crystal & space group & case & functional & result \\
\hline
BaTaSe3 & P63/mmc, no. 194 & (10-10) surface, d_slab = 18.4 Å & r²SCAN & electronic DOS in a window of about ±0.2 eV centered on the Fermi energy 0.313 states/eV per atom \\
ScSbSe2Te & Cm, no. 8 & free-standing 2D crystal, 1 ML & r²SCAN+rVV10 & E_form -0.93 eV atom⁻¹ \\